Computed values

Cu4Ge2Se5S (P1) was studied in r²SCAN+D3(BJ)-ATM, where its volume equals 20.7 Å³/atom.

Ti substituting for Y (site 1 of 2) in Y3Sc4N7 (R-3m) (1 in 9) was studied in DFT-r2SCAN, where its lattice constant a equals 3.282 Å, its lattice constant c equals 56.21 Å, its mean distance from the doped site to its 6 nearest neighbours equals 2.202 Å and its change in volume per atom equals -2.201 %.

Within DFT-r2SCAN, hexagonal Ag1 Sc6 Te2 (No. 189) is found to have a density of states within about 0.4 eV of the Fermi level of 0.987 states/eV per atom.

The O_{i}[0] defect in tetragonal Ag14 In1 Sn1 (No. 123) (32-atom cell) was studied in DFT-r2SCAN, where its largest shift of a host atom equals 0.247 Å.

orthorhombic Ga1 In1 O3 (No. 36) was studied in HSE06+BSE, where its reflectance at 589 nm equals 12.06 % and its refractive index at 589 nm equals 2.064.

a (11-20)-oriented hexagonal C1 N1 Ta1 W1 surface (No. 187) (5.8 Å film) was studied in optB88-vdW, where its work function equals 4.79 eV.

Within DFT-PBEsol, the Vac_{Te}[0] defect (site 5 of 6) in rhombohedral Cd7 S1 Te6 (No. 160) (42-atom cell, from the pure elements) is found to have a defect formation energy of 2.48 eV.

The Vac_{Rh}[0] defect (site 2 of 4) in kingstonite (Rh3S4) (42-atom cell) was studied in HISS, where its density of states within about 0.4 eV of the Fermi level equals 0.217 states/eV per atom.

Within vdW-DF3-opt2, tetragonal ordered Sr2Zn0.5Cd0.5Ge2OS6 (No. 81) is found to have a volume of 23.2 Å³/atom.

Within DFT-HSE06, AlIn2As3 (Cmc21) is found to have a longitudinal speed of sound in a polycrystal of 4.640 km/s, a transverse speed of sound in a polycrystal of 2.584 km/s and an elastic Debye temperature of 287.6 K.

tetragonal Nb5 Se4 (No. 87) was studied in DFT-PBEsol, where its energy of formation equals -0.78 eV/atom.

The Ag_{Mg} defect (6-fold site) in majindeite (Mg2Mo3O8) (1 in 4) was studied in r²SCAN+rVV10 (remark: doubtful: it includes the strain energy of another functional's geometry), where its substitution energy equals 5.89 eV.

a (110)-oriented tetragonal Cu2 Hf1 Sc3 surface (No. 123) (4.5 Å film) was studied in DFT-PBEsol, where its density of states within about 0.2 eV of the Fermi level equals 1.177 states/eV per atom.

Within r²SCAN+D3(BJ)-ATM+SOC, Sc substituting for Te in hexagonal GaTe (P63/mmc) (1 in 16) (remark: doubtful: it includes the strain energy of another functional's geometry) is found to have a substitution energy of 1.92 eV.

The Vac_{P}[0] defect in monoclinic ordered MoAs0.75P0.25 (No. 6) (32-atom cell) was studied in DFT-r2SCAN, where its mean outward shift of the defect site's first shell of neighbours equals -0.036 Å and its largest shift of a host atom equals 0.191 Å.

The Ge_{I} defect in orthorhombic cesium iodate (No. 31) (1 in 6) was studied in DFT-PBEsol (remark: doubtful: it relaxed to a cell whose proportions differ from the given one's by over 8%), where its net spin moment of the cell equals 0.538 μB and its largest spin moment on one atom equals 0.093 μB.

Within WC, the Ag_{Pt} defect in hexagonal Ca1 P1 Pt1 (No. 187) (25% Ag) is found to have a density of states within about 0.4 eV of the Fermi level of 0.355 states/eV per atom.

Within LAK, a two-dimensional structure of trigonal Br1 Sb1 Te1 (No. 156) (2 layers) is found to have a mean electron mass of 0.22 m_e.

Within DFT-r2SCAN, Fe substituting for Mo in D019 MoCo3 (P63/mmc) (1 in 6) is found to have a density of states within about 0.4 eV of the Fermi level of 0.702 states/eV per atom, a spin polarisation near the Fermi level of -15.91 %, a net spin moment of the cell of 14.13 μB and a largest spin moment on one atom of 3.024 μB.

A neutral O vacancy (site 1 of 2) in K2PbCr2O8 (R-3m) (26-atom cell, from the pure elements) was studied in DFT-HSE06 (remark: doubtful: it includes the strain energy of another functional's geometry), where its defect formation energy equals 3.16 eV.

orthorhombic Al1 Ga2 Sr1 (No. 62) was studied in DFT-PBEsol, where its volume equals 22.3 Å³/atom.

Within r²SCAN+D4, a (100)-oriented tetragonal Al2 As1 In1 P2 surface (No. 119) (4.0 Å film) is found to have a theoretical smallest direct gap of 2.448 eV.

Sn substituting for Bi in Ba2SrNBi (P2/m) (1 in 6) was studied in DFT (LDA) (remark: doubtful: it includes the strain energy of another functional's geometry), where its substitution energy equals 1.08 eV.

orthorhombic Mo1 Si4 V1 (No. 67) was studied in DFT-r2SCAN, where its density equals 5.527 g/cm³, its mean distance to the nearest neighbour equals 2.554 Å, its lattice constant a equals 4.475 Å, its lattice constant b equals 7.792 Å, its lattice constant c equals 8.933 Å and its mean distance from Si to its 10 nearest neighbours equals 2.589 Å.

Within DFT-r2SCAN, the Vac_{Mo}[0] defect (next to 6 Nb and 2 Ti) in orthorhombic Mo6 Nb5 Ti1 (No. 71) (24-atom cell) is found to have a mean outward shift of the defect site's first shell of neighbours of -0.034 Å and a largest shift of a host atom of 0.046 Å.

SrCuGaSi2 (I-4m2) was studied in MACE-MPA-0 (machine-learned potential), where its volume equals 18.6 Å³/atom.

Within PET-MAD-S 1.6 (machine-learned potential), a (110)-oriented tetragonal Ag7 Cu3 surface (No. 123) (8.1 Å film) is found to have a surface energy of 1.15 J/m2.

Within DFT-PBEsol, the (001) surface of SrRh2As2 (P21/c) (12.6 Å film) is found to have a work function of 4.14 eV.

Within DFT-HSE06, the In_{Sn} defect (6-fold site) in rhombohedral Ca1 Sn2 (No. 166) (1 in 16) is found to have a substitution energy of -0.12 eV.

tetragonal Al3 Au4 Ge1 Sr2 (No. 115) was studied in r²SCAN+SOC, where its density of states within about 0.4 eV of the Fermi level equals 0.392 states/eV per atom.

a (010)-oriented monoclinic Hg2 Mg1 Se1 Te2 surface (No. 8) (6.8 Å film) was studied in DFT-HSE06, where its mean distance to the nearest neighbour equals 2.656 Å, its distance between the film's outermost nuclei equals 5.040 Å and its shortest distance between two atoms equals 2.515 Å.

Within DFT-r2SCAN, the Al_{In} defect in orthorhombic ordered In0.5Ga0.5Sb (No. 26) (1 in 8) is found to have a lattice constant a of 4.443 Å, a lattice constant b of 7.723 Å, a lattice constant c of 7.343 Å, a mean distance from the doped site to its 4 nearest neighbours of 2.689 Å and a change in volume per atom of -1.130 %.